Simulation summary

Crystal & Case & Method & Remark & Result \\
\hline
Ge(100)-(2×1), with one H on each dimer atom & O atom (in HO3; bonded to H and O) of reacted O3 (turned into HO3 (with H from the slab, on Ge)), coverage 0.78 per nm² & r2SCAN ΔSCF on r2SCAN+rVV10 geometries & not checked against measurements; other products may be lower & initial-state term of ΔE$_B$(O 1s) relative to O bonded to O in gaseous O$_3$ -1.58 eV \\
reactant complex of the gas-phase reaction MoCp2 + Si(OH)(NH2)3 → MoH(OSi(NH2)3)Cp2 & triplet; second reactant: a molecular model of a silanol on nitride; surface modeled: silicon nitride & ωB97X-D3(BJ) & - & S$_{rel}$ (298 K, 1 bar, separated reactants as zero) -157.4 J/(mol K); Hirshfeld fragment charge (first reactant) 0.04 e; total spin population on the atoms of the first reactant 1.98 \\